Calculations on LuZr4In in Cmmm with hybrid DFT (HSE06) (remark: without LO-TO splitting) yield an ω_max(Γ) of 206 cm-1.
With v2-sregTM, we obtain for InScAl2N4 in I-4m2, no. 119 (on the lattice of YScAl2N4) an electron effective mass m* of 0.20 m_e.